At the PET-OMAD-S+D3(BJ) (machine-learned potential) level, Al$_7$As$_5$Sb$_2$ [R3m, #160] (remark: without LO-TO splitting) shows a top zone-centre optical mode of 381 1/cm.

At the r²SCAN+D3(BJ) level, C$_6$H$_4$IN$_3$ [Fdd2, #43] (remark: without LO-TO splitting) shows a top zone-centre optical mode of 3198 1/cm.